First-principles data

RbBa(CO3)F [P-6m2] | GW (G0W0@r2SCAN) | calculated band gap 7.2 eV
Sr2BN2Br [R-3m, rhombohedral] | HSE06 | calculated band gap 3.6 eV